Computed values

Sn substituting for Ti in B11 TiAg in P4/nmm (1 in 16) was studied in SOGGA, where its density of electronic states g(E) within roughly 0.4 eV on either side of the Fermi level equals 0.601 states/eV per atom.
orthorhombic AlIr7 in Immm was studied in BEEF-vdW, where its density of electronic states g(E) within roughly 0.4 eV on either side of the Fermi level equals 0.832 states/eV per atom.
Hf2Zr2CN in C2 was studied in OFR2, where its density of electronic states g(E) within roughly 0.4 eV on either side of the Fermi level equals 0.491 states/eV per atom.
Within rev-vdW-DF2, Vac_{F}^0 in cubic perovskite potassium copper fluoride (40-atom cell) is found to have a density of electronic states g(E) within roughly 0.4 eV on either side of the Fermi level of 0.326 states/eV per atom.